Calculated properties

A neutral N atom on C's site in H-covered diamond(111) (0.88 nm² supercell) was studied in r²SCAN+rVV10 (remark: a carrier lies partly on the slab's underside; includes a rearrangement of the surface; charges from the smooth valence density), where its Bader charge of the N atom (in the second atomic layer) equals -1.10 e and its Bader charge of the N atom (in the third atomic layer) equals -1.04 e.
Within DFT (r2SCAN), an interstitial N atom in ordered AlSb0.125As0.875 (space group F-43m, No. 216) (atomically ordered alloy) is found to have a nitrogen Bader net charge at a total defect charge of +1 of -2.01 e, a nitrogen Bader net charge at a total defect charge of 0 of -2.01 e and a nitrogen Bader net charge at a total defect charge of -3 of -2.47 e.